- magnesium zinc oxide (MgZn2O3) [P-3m1, No. 164], under 6 GPa pressure: DFT (PBE) lattice constant a 3.015 Å, lattice constant c 7.361 Å, density 5.820 g/cm³, mean distance to the nearest neighbour 2.120 Å, shortest distance from Mg to its first shell of neighbours 2.099 Å, longest distance from Mg to its first shell of neighbours 2.099 Å
- ordered AgTa0.5Nb0.5O3 [R3, No. 146], biaxially strained by -2% in the (0001) plane: DFT (PBE) lattice constant a 5.458 Å, lattice constant c 14.26 Å, density 7.929 g/cm³, mean distance to the nearest neighbour 2.021 Å, shortest distance from Nb to its first shell of neighbours 1.930 Å, longest distance from Nb to its first shell of neighbours 2.086 Å
- tantalum tungsten molybdenum selenide (TaWMo2Se8) [P-6m2, No. 187], biaxially strained by -0.8% in the (0001) plane: PBE+D3(BJ) lattice constant a 3.291 Å, lattice constant c 25.46 Å, density 8.265 g/cm³, mean distance to the nearest neighbour 2.542 Å, shortest distance from Mo to its first shell of neighbours 2.529 Å, longest distance from Mo to its first shell of neighbours 2.530 Å
- AgFeS2O8 [C2/m, No. 12]: PBE+U lattice constant a 8.336 Å, lattice constant b 5.245 Å, lattice constant c 7.713 Å, β of the conventional cell 94.70 °